r2SCAN with HSE06 band edges predicts that nitrogen replacing oxygen (N_O) in sodium zinc phosphate in P2_1/c (Wyckoff site 4e at 0.31, 0.64, 0.09, growth conditions giving the lowest defect formation energy) has a ΔEf(q = 0) with the Fermi energy at the VBM of 2.39 eV and a ΔEf(q = -1) with the Fermi energy at the VBM of 5.36 eV. r2SCAN meta-GGA predicts that strontium thiocyanate (111) in C2/c (S termination above C) has a height of occupied surface states above the valence-band maximum (VBM) of 0.16 eV and a directionally averaged tensile surface stress of 0.3 N/m. r2SCAN meta-GGA gives Sr on La's site next to interstitial H in hexagonal La2O3 in P-3m1 a complex binding energy for Sr_La^{-1} + H_i^{+1} → (Sr_La-H_i)^{0} (positive if bound) of 0.28 eV and a complex binding energy for Sr_La^{-1} + H_i^{-1} → (Sr_La-H_i)^{-2} (positive if bound) of -0.09 eV. r2SCAN with HSE06 band edges gives Sn on Sr's site in Ruddlesden-Popper Sr2SnO4 in I4/mmm (remark: further charges may be stable) a transition level (+2/0) above Ev of 2.24 eV and a transition level (+2/0) below Ec of 2.27 eV. r2SCAN meta-GGA predicts that Ba2IrPtZn6 (110) in Fm-3m (half a layer of Zn termination above Ba2IrPtZn2) has an electron work function of 3.4 eV. r2SCAN meta-GGA predicts that a chemically disordered alloy of CaBiRu2O7 in Fd-3m has an alloy formation energy relative to the end members of -45.8 meV per atom, a ΔH_mix/[x(1 − x)] of -1.008 eV per shared site, a net spin magnetic moment per atom of 0.00 μ_B/atom, a mass density of 6.94 g/cc and an excess volume relative to Vegard's law of -0.3 %. r2SCAN meta-GGA gives a chemically disordered alloy of V0.733Ni0.267B in Cmcm a mean first-shell distance R for V–B pairs of 2.23 angstrom and a mean first-shell distance R for Ni–B pairs of 2.21 angstrom. r2SCAN with HSE06 band edges gives the lithium interstitial (Li_i) in Rb4Mg3H10 in Cmce (in equilibrium with the competing phases the host would decompose into) (remark: further charges may be stable) a defect formation enthalpy with the Fermi energy at midgap of 0.50 eV. r2SCAN meta-GGA gives the (103) surface of RhZn5 in Immm (ending in RhZn5 over RhZn5) a surface energy per unit area of 1.1 J/m². r2SCAN+U gives a random alloy of GdV0.75Ti0.25O3 in Pnma an alloy formation energy relative to the end members of -9.5 meV per atom, a ΔH_mix/[x(1 − x)] of -0.254 eV per shared site, a net spin magnetic moment per atom of 1.05 μ_B/atom, a mass density of 7.31 g/cc and an excess volume relative to Vegard's law of -0.1 %. r2SCAN meta-GGA predicts that the (0001) surface of NdMgGa in P-62m (ending in Nd3Ga over Mg3Ga2 and, on the other side, ending in Mg3Ga2 over Nd3Ga) has a mean surface excess energy per unit area of 1.27 J/m² and an average of the principal surface stresses (mean of both faces, tension positive) of 0.2 N/m. r2SCAN+rVV10 with HSE06 band edges predicts that a tellurium monovacancy (V_Te) in Mg2TeSe in Cm (Wyckoff site 2a, (x, y, z) = (0.67, 0, 0.53), atomic chemical potentials minimizing the defect formation energy) (remark: further charges may be stable) has a defect formation enthalpy with the Fermi energy at midgap of 1.96 eV. r2SCAN meta-GGA gives the (110) surface of FeSi in Pm-3m (ending in FeSi over FeSi) a directionally averaged tensile surface stress of 4.8 N/m. r2SCAN meta-GGA predicts that a neutral scandium monovacancy (V_Sc) in ScIr3B4 in P6_3/m (Sc-rich) has a defect formation energy of 4.1 eV. r2SCAN meta-GGA gives TiW (001) in Pmmn (TiW termination above W) an electron work function of 4.7 eV. r2SCAN with HSE06 band edges gives interstitial Pt in Bi2Pt2O7 in Fd-3m a number of unpaired electrons in the +2 charge state of 0.00, a number of unpaired electrons in the +1 charge state of 1, a number of unpaired electrons in the 0 charge state of 0.00 and a number of unpaired electrons in the -3 charge state of 1. HSE06 hybrid DFT gives AlGeO3 (11-20) in P-31m (2 O termination above O, from the bulk band edges) a VBM depth below vacuum of 9.2 eV. r2SCAN+U predicts that a chemically disordered alloy of LaV0.75Ti0.25O3 in Pnma has an alloy formation energy relative to the end members of -10.4 meV per atom, a ΔH_mix/[x(1 − x)] of -0.277 eV per shared site, a mass density of 6.41 g/cc and an excess volume relative to Vegard's law of 0.2 %. r2SCAN+U+rVV10 predicts that CoMnBr4 in C2/m has an exfoliation energy of 13.2 meV Å⁻², an exfoliation energy of 55 meV per atom, a single-layer ionization energy (IE) of 6.80 eV and a single-layer electron affinity of 4.50 eV. HSE06 hybrid DFT predicts that interstitial zinc (Zn_i) in α-zinc sulfate (remark: further charges may be stable; By its imaginary polar vibration the perfect crystal would distort at 0 K, and these numbers are for the undistorted form) has a transition level (+2/0) above Ev of 5.05 eV and a transition level (+2/0) below Ec of 1.18 eV. HSE06 hybrid DFT predicts that Sn on Bi's site in BiSnSbO6 in P312 has a transition level (+1/-1) above Ev of 1.92 eV and a transition level (+1/-1) below Ec of 1.53 eV. r2SCAN meta-GGA predicts that a phosphorus–tungsten defect pair (P_S–W_Mo) in molybdenite (molybdenum disulfide) in P6_3/mmc has a lowest energy found relative to the nearest-neighbour configuration for defects 3.98 Å apart in charge state -1 of -0.04 eV, a lowest energy found relative to the nearest-neighbour configuration for defects 4.61 Å apart in charge state -1 of -0.03 eV and a lowest energy found relative to the nearest-neighbour configuration for defects 5.08 Å apart in charge state -1 of -0.03 eV. r2SCAN meta-GGA gives TiGeSi (001) in Fdd2 (Si termination above Ti) an electron work function of 4.7 eV. r2SCAN meta-GGA predicts that a chemically disordered alloy of Ti0.5Mn0.5B2 in P6/mmm has an alloy formation energy relative to the end members of 56.1 meV per atom, a ΔH_mix/[x(1 − x)] of 0.673 eV per shared site, a mass density of 4.88 g/cc and an excess volume relative to Vegard's law of 1.1 %. r2SCAN+rVV10 on a learned potential's paths gives Te migration by the interstitial mechanism in CdZnTe2 in P-4m2 (path: the easiest) a migration energy ΔEm of 0.22 eV. HSE06 hybrid DFT gives a magnesium–niobium defect pair (Mg_Zr–Nb_Zr) in m-zirconia (remark: the host may rearrange around Mg_Zr–Nb_Zr(+1)) a complex binding energy for Mg_Zr^{0} + Nb_Zr^{+1} → (Mg_Zr-Nb_Zr)^{+1} (positive if bound) of 0.13 eV. r2SCAN meta-GGA gives the (310) surface of Sr2LaCu2GaO7 in Ima2 (ending in Cu over Sr, from the bulk band edges) a VBM depth below vacuum of 4.0 eV. r2SCAN with HSE06 band edges predicts that samarium replacing calcium (Sm_Ca) in Ca2Al2Sn2O9 in Pbcn (growth conditions giving the lowest defect formation energy) (remark: further charges may be stable) has a ΔEf(q = +1) with the Fermi energy at the VBM of -3.15 eV and a ΔEf(q = -1) with the Fermi energy at the VBM of 6.73 eV. r2SCAN+rVV10 predicts that antimony selenide (021) in P2_1/c (2 Se termination above Sb) has a change in distance of the outermost Se atoms from the slab midplane on relaxation of -0.02 angstrom. HSE06 hybrid DFT gives a calcium–hafnium defect pair (Ca_Y–Hf_Y) in cubic yttrium oxide in Ia-3 (remark: shallow levels aren't counted) a most positive stable net charge of 1 e and a minimum stable defect charge q of -1 e. r2SCAN meta-GGA gives a neutral O vacancy in BaSi4O9 in P-6c2 (site 12l at 0.11 0.44 0.11, O-rich) an unrelaxed formation energy E_f of 6.60 eV and a change in net magnetic moment of 0.0 μ_B. r2SCAN meta-GGA gives a random alloy of FeCo0.5Si0.5 in Pm-3m a site-averaged size of the atomic-sphere spin moment on iron of 2.22 μ_B, a site-averaged size of the atomic-sphere spin moment on cobalt of 2.04 μ_B and a site-averaged size of the atomic-sphere spin moment on silicon of 0.07 μ_B.